First-principles data

Q: What does r2SCAN+rVV10 give for lead telluride (Pb2Te3) (C2/c) (remark: without LO-TO splitting)?
A: The ω_max(Γ) is 164 cm^-1.